DFT results

We ran HSE06 on interstitial O near the a-SiO₂/a-InGaZnO₄ interface (2.9 Å into the amorphous InGaZnO4 from interface 2, bonded to 2 O + 1 Zn at charge +2, bonded to 1 In + 1 Si + 2 Zn at charge -2) (remark: one site in one model; its depth differs with its charge) and found that its net spin moment (charge state +1) is 1 μB, its length of the O atom's shortest bond, to O (charge state +1) is 1.303 Å, its intrinsic atomic orbital (IAO) charge of the O atom (charge state +1) is -0.27 e and its largest Hirshfeld spin of one atom, on O (charge state +1) is 0.55 μB. We ran transition-state theory with Eckart tunneling on PW6B95-D3(BJ)//ωB97X-D3(BJ) on the gas-phase silylation Si(CH3)3(N(CH3)2) + SiH4 → CH3N(CH3)Si(CH3)2SiH3 + CH4 (remark: not checked against measurements) and found that its log10 of the rate constant in cm³ molecule⁻¹ s⁻¹ (100 °C, high-pressure limit) is -54.8, its log10 of the rate constant in cm³ molecule⁻¹ s⁻¹ (200 °C, high-pressure limit) is -46.1, its log10 of the rate constant in cm³ molecule⁻¹ s⁻¹ (300 °C, high-pressure limit) is -40.4 and its log10 of the rate constant in cm³ molecule⁻¹ s⁻¹ (400 °C, high-pressure limit) is -36.4. When the elementary step SiCl₃I* → SiCl₂I* + Cl* on the Si-terminated (210) surface of TiSi (cell with b < c < a) is calculated with optB88-vdW//rev-vdW-DF2 (remark: the same calculation in rev-vdW-DF2 missed its lab check; DFT didn't follow the whole path), the activation barrier from the adsorbed reactant is 0.26 eV and the energy of the transition state relative to the gas-phase reactant is -0.67 eV. When the reaction C2H2(g) → C2H2* (addition to dangling bonds; one C atom bonds to each site) at two neighbouring top atoms (bare C and bare C) on otherwise H-passivated C(111) diamond surface (0.88 nm² cell) is calculated with RPBE//r2SCAN+rVV10 (remark: r2SCAN+rVV10 missed its lab check on barriers; a spin crossing wasn't calculated; a structure isn't fully relaxed; its electronic state is in doubt), the transition-state energy (relative to the separated reactants) is 0.32 eV.